DFT results

[r²SCAN+rVV10] gaseous N,N'-di-tert-butylacetamidine (HtBu-amd), C atom (bonded to 2 N and C), isolated molecule: distance from C to its nearest bonded N neighbour = 1.28 angstrom, length of the longest carbon–nitrogen bond = 1.37 angstrom, internuclear distance of the carbon-carbon bond = 1.52 angstrom